Simulation summary

PET-OMat-S+D3(BJ) (machine-learned potential) predicts that C14H4Te12 (P21) has a V/N of 20 Å^3/atom.
r2SCAN+D3(BJ) predicts that La2GeBr2 (R-3m) has a formation energy from the elements of -1.9 eV per atom.